At the PBE0 level, AlGaN₂ [P4̄m2] shows a calculated band gap of 4.8 eV.
According to DFT-PBEsol, Zn substituting for Al in rock-salt AlAs [Fm-3m] (6.25% Zn) (remark: doubtful: the k-mesh, or the interpolation on it, may be too coarse) has a density of states within about 0.4 eV of the Fermi level of 0.388 states/eV per atom.
According to PET-OMAD-S (machine-learned potential), NaLiCa₆N₂ [P6̄m2] has a bulk modulus of 22 GPa.
According to DFT-PBE, ZrSiC₂ [R3m] has a formation energy of 0.0 eV per atom.
At the DFT-PBEsol level, NaAgTaSbO6 [R3] (remark: doubtful: it includes the strain energy of another functional's geometry) shows an energy of mixing from Ag2TaSbO6 and Na2TaSbO6 in the R-3 structure of -1.140 meV/atom.
According to PBE+D4, KTlCl₂(101̄0) [P3̄m1] (15.0 Å thick layer) has an electron affinity of 2.4 eV.
According to rVV10, Cu_Mn in H₄FeMnO₄ [P2/m] (1/4 substitution) (remark: not the ground state) has a lattice constant a of 4.583 Å, a lattice constant b of 3.278 Å, a lattice constant c of 5.784 Å, a mean distance from the doped site to its 6 nearest neighbours of 2.234 Å and a change in volume per atom of -0.938 %.
At the DFT (r2SCAN) level, V₄Fe₄BiSb₃ [P4̄3m] shows a density of 8.584 g/cm³, a mean distance to the nearest neighbour of 2.495 Å, a lattice constant a of 5.786 Å, a mean distance from Sb to its 4 nearest neighbours of 2.495 Å and a mean distance from Bi to its 4 nearest neighbours of 2.538 Å.